Calculations on Y2Zn7Ga (space group P-4m2) with DFT-r2SCAN yield an electric field gradient (EFG) Vzz at yttrium nuclei of 3.77 ×10²¹ V/m², an asymmetry parameter η of the Y EFG tensor of 0.38, an electric field gradient (EFG) Vzz at gallium nuclei of -3.56 ×10²¹ V/m², an asymmetry parameter η of the Ga EFG tensor of 0.00, a Ga quadrupolar coupling magnitude of 14.7 MHz and a highest nuclear quadrupole resonance frequency of gallium of 7.36 MHz.

With DFT-r2SCAN, we obtain for Y2Zr4Zn3N3 (space group C2/c) an electric field gradient (EFG) Vzz at yttrium nuclei of 4.99 ×10²¹ V/m² and an asymmetry parameter η of the Y EFG tensor of 0.09.

With DFT-r2SCAN, we obtain for TlCuNpS3 (space group Cmcm) an electric field gradient (EFG) Vzz at thallium nuclei of 3.54 ×10²¹ V/m², an asymmetry parameter η of the Tl EFG tensor of 0.61, an electric field gradient (EFG) Vzz at copper nuclei of 0.81 ×10²¹ V/m², an asymmetry parameter η of the Cu EFG tensor of 0.57, a Cu quadrupolar coupling magnitude of 4.29 MHz and a highest nuclear quadrupole resonance frequency of copper of 2.26 MHz.

With r2SCAN+U, we obtain for U2O2Cl4F (space group Cmmm) an electric field gradient (EFG) Vzz at oxygen nuclei of 2.66 ×10²¹ V/m², an asymmetry parameter η of the O EFG tensor of 0.07, an O quadrupolar coupling magnitude of 1.65 MHz, a highest nuclear quadrupole resonance frequency of oxygen of 0.494 MHz, an electric field gradient (EFG) Vzz at chlorine nuclei of 6.22 ×10²¹ V/m² and an asymmetry parameter η of the Cl EFG tensor of 0.52.

Calculations on KTi2SbO6 (space group C2/c) with DFT-r2SCAN yield an electric field gradient (EFG) Vzz at potassium nuclei of 1.43 ×10²¹ V/m², an asymmetry parameter η of the K EFG tensor of 0.12, a K quadrupolar coupling magnitude of 2.09 MHz, a highest nuclear quadrupole resonance frequency of potassium of 1.05 MHz, an electric field gradient (EFG) Vzz at titanium nuclei of -3.84 ×10²¹ V/m² and an asymmetry parameter η of the Ti EFG tensor of 0.57.

With r2SCAN+U, we obtain for NaMnPuCl6 (space group P-31c) an electric field gradient (EFG) Vzz at sodium nuclei of -0.032 ×10²¹ V/m², an asymmetry parameter η of the Na EFG tensor of 0.48, a Na quadrupolar coupling magnitude of 0.080 MHz, a highest nuclear quadrupole resonance frequency of sodium of 0.041 MHz, an electric field gradient (EFG) Vzz at manganese nuclei of 0.13 ×10²¹ V/m² and an asymmetry parameter η of the Mn EFG tensor of 0.55.

With DFT-r2SCAN, we obtain for Co3Ni (space group P6_3/mmc) an electric field gradient (EFG) Vzz at cobalt nuclei of 0.47 ×10²¹ V/m², an asymmetry parameter η of the Co EFG tensor of 0.84, a Co quadrupolar coupling magnitude of 4.79 MHz and a highest nuclear quadrupole resonance frequency of cobalt of 0.949 MHz.

With DFT-r2SCAN, we obtain for Bi2TeO6 (space group P2_1/c) an electric field gradient (EFG) Vzz at bismuth nuclei of -40.4 ×10²¹ V/m², an asymmetry parameter η of the Bi EFG tensor of 0.33, a Bi quadrupolar coupling magnitude of 412 MHz, a highest nuclear quadrupole resonance frequency of bismuth of 68.1 MHz, an electric field gradient (EFG) Vzz at tellurium nuclei of 5.37 ×10²¹ V/m² and an asymmetry parameter η of the Te EFG tensor of 0.46.

With r2SCAN+rVV10, we obtain for CsAlTe3 (space group P21/c) an electric field gradient (EFG) Vzz at cesium nuclei of 3.41 ×10²¹ V/m², an asymmetry parameter η of the Cs EFG tensor of 0.86, a Cs quadrupolar coupling magnitude of 0.283 MHz, a highest nuclear quadrupole resonance frequency of cesium of 0.056 MHz, an electric field gradient (EFG) Vzz at aluminum nuclei of -0.63 ×10²¹ V/m² and an asymmetry parameter η of the Al EFG tensor of 0.94.

Calculations on C28H26Cu2N6S4 (space group P-1) with r2SCAN+rVV10 yield an electric field gradient (EFG) Vzz at copper nuclei of -4.26 ×10²¹ V/m², an asymmetry parameter η of the Cu EFG tensor of 0.56, a Cu quadrupolar coupling magnitude of 22.7 MHz and a highest nuclear quadrupole resonance frequency of copper of 11.9 MHz.

Calculations on Ca2Cu4AsP3 (space group P-4m2) with DFT-r2SCAN yield an electric field gradient (EFG) Vzz at calcium nuclei of 1.02 ×10²¹ V/m², an asymmetry parameter η of the Ca EFG tensor of 0.03, a Ca quadrupolar coupling magnitude of 1.01 MHz, a highest nuclear quadrupole resonance frequency of calcium of 0.216 MHz, an electric field gradient (EFG) Vzz at arsenic nuclei of -19.3 ×10²¹ V/m² and an asymmetry parameter η of the As EFG tensor of 0.00.

Calculations on Ba2Pd4CuGe3 (space group P-4m2) with DFT-r2SCAN yield an electric field gradient (EFG) Vzz at barium nuclei of 3.00 ×10²¹ V/m², an asymmetry parameter η of the Ba EFG tensor of 0.20, a Ba quadrupolar coupling magnitude of 17.1 MHz, a highest nuclear quadrupole resonance frequency of barium of 8.61 MHz, an electric field gradient (EFG) Vzz at copper nuclei of 2.37 ×10²¹ V/m² and an asymmetry parameter η of the Cu EFG tensor of 0.00.

With DFT-r2SCAN, we obtain for YRhC2 (space group Amm2) an electric field gradient (EFG) Vzz at yttrium nuclei of -1.04 ×10²¹ V/m², an asymmetry parameter η of the Y EFG tensor of 0.15, an electric field gradient (EFG) Vzz at rhodium nuclei of 18.9 ×10²¹ V/m², an asymmetry parameter η of the Rh EFG tensor of 0.13, an electric field gradient (EFG) Vzz at carbon nuclei of -3.44 ×10²¹ V/m² and an asymmetry parameter η of the C EFG tensor of 0.44.

Calculations on Cs3La2PuTe6 (space group C2/m) with r2SCAN+rVV10 yield an electric field gradient (EFG) Vzz at lanthanum nuclei of 2.50 ×10²¹ V/m², an asymmetry parameter η of the La EFG tensor of 0.04, a La quadrupolar coupling magnitude of 12.4 MHz and a highest nuclear quadrupole resonance frequency of lanthanum of 2.67 MHz.

Calculations on KTl3Co2Cl8 (space group P-3m1) with r2SCAN+U+rVV10 yield an electric field gradient (EFG) Vzz at potassium nuclei of -2.04 ×10²¹ V/m², an asymmetry parameter η of the K EFG tensor of 0.00, a K quadrupolar coupling magnitude of 2.98 MHz, a highest nuclear quadrupole resonance frequency of potassium of 1.49 MHz, an electric field gradient (EFG) Vzz at cobalt nuclei of 1.37 ×10²¹ V/m² and an asymmetry parameter η of the Co EFG tensor of 0.00.

With DFT-r2SCAN, we obtain for MgMnPt4Ga2 (space group C2/m) an electric field gradient (EFG) Vzz at magnesium nuclei of 0.28 ×10²¹ V/m², an asymmetry parameter η of the Mg EFG tensor of 0.77, a Mg quadrupolar coupling magnitude of 1.34 MHz, a highest nuclear quadrupole resonance frequency of magnesium of 0.369 MHz, an electric field gradient (EFG) Vzz at manganese nuclei of 0.85 ×10²¹ V/m² and an asymmetry parameter η of the Mn EFG tensor of 0.25.

Calculations on TlAl(CO3)2 (space group R-3) with DFT-r2SCAN yield an electric field gradient (EFG) Vzz at thallium nuclei of -13.0 ×10²¹ V/m², an asymmetry parameter η of the Tl EFG tensor of 0.00, an electric field gradient (EFG) Vzz at aluminum nuclei of 0.45 ×10²¹ V/m², an asymmetry parameter η of the Al EFG tensor of 0.00, an Al quadrupolar coupling magnitude of 1.59 MHz and a highest nuclear quadrupole resonance frequency of aluminum of 0.478 MHz.

With r2SCAN+rVV10, we obtain for Ba2CdPuS5 (space group Cmc2_1) an electric field gradient (EFG) Vzz at cadmium nuclei of 15.6 ×10²¹ V/m² and an asymmetry parameter η of the Cd EFG tensor of 0.51.

With r2SCAN+rVV10, we obtain for CdGa2Br2Cl2 (space group C2/m) an electric field gradient (EFG) Vzz at bromine nuclei of -15.9 ×10²¹ V/m², an asymmetry parameter η of the Br EFG tensor of 0.26, a Br quadrupolar coupling magnitude of 119 MHz, a highest nuclear quadrupole resonance frequency of bromine of 60.1 MHz, an electric field gradient (EFG) Vzz at chlorine nuclei of 5.45 ×10²¹ V/m² and an asymmetry parameter η of the Cl EFG tensor of 0.24.

Calculations on ZrNbCo2 (space group P21/m) with DFT-r2SCAN yield an electric field gradient (EFG) Vzz at zirconium nuclei of -1.01 ×10²¹ V/m², an asymmetry parameter η of the Zr EFG tensor of 0.35, a Zr quadrupolar coupling magnitude of 4.32 MHz, a highest nuclear quadrupole resonance frequency of zirconium of 1.27 MHz, an electric field gradient (EFG) Vzz at niobium nuclei of -3.36 ×10²¹ V/m² and an asymmetry parameter η of the Nb EFG tensor of 0.48.

Calculations on Cs2GaBr5 (space group I4mm) with r2SCAN+rVV10 yield an electric field gradient (EFG) Vzz at cesium nuclei of 3.40 ×10²¹ V/m², an asymmetry parameter η of the Cs EFG tensor of 0.54, a Cs quadrupolar coupling magnitude of 0.282 MHz, a highest nuclear quadrupole resonance frequency of cesium of 0.059 MHz, an electric field gradient (EFG) Vzz at gallium nuclei of 1.83 ×10²¹ V/m² and an asymmetry parameter η of the Ga EFG tensor of 0.00.

With DFT-r2SCAN, we obtain for Cs2Pa3UO12 (space group R-3m) an electric field gradient (EFG) Vzz at cesium nuclei of 0.27 ×10²¹ V/m², an asymmetry parameter η of the Cs EFG tensor of 0.00, a Cs quadrupolar coupling magnitude of 0.023 MHz and a highest nuclear quadrupole resonance frequency of cesium of 0.005 MHz.

With DFT-r2SCAN, we obtain for Sc2RhGa2 (space group P4/mbm) an electric field gradient (EFG) Vzz at scandium nuclei of -2.03 ×10²¹ V/m², an asymmetry parameter η of the Sc EFG tensor of 0.42, a Sc quadrupolar coupling magnitude of 10.8 MHz, a highest nuclear quadrupole resonance frequency of scandium of 2.27 MHz, an electric field gradient (EFG) Vzz at rhodium nuclei of 12.6 ×10²¹ V/m² and an asymmetry parameter η of the Rh EFG tensor of 0.00.

With r2SCAN+rVV10, we obtain for Ag5Te2Se2 (space group C2/m) an electric field gradient (EFG) Vzz at tellurium nuclei of 48.0 ×10²¹ V/m², an asymmetry parameter η of the Te EFG tensor of 0.08, an electric field gradient (EFG) Vzz at selenium nuclei of 14.1 ×10²¹ V/m² and an asymmetry parameter η of the Se EFG tensor of 0.06.